## zinc-blende Si0.5Ge0.5 (F-43m), (110) face, H-capped slab of thickness 15.8 Å
PBE results
slab thickness between the outermost non-H nuclei: 13.79 Å
shortest distance between non-H atoms: 2.403 Å